{"formula": "In6Al2Sb3P3As2", "sg": "Cm", "xc": "DFT (PBEsol)", "energy relative to the composition-weighted average of In3AlP3As and In3AlSb3As in their Amm2 forms [meV per atom]": 40.74}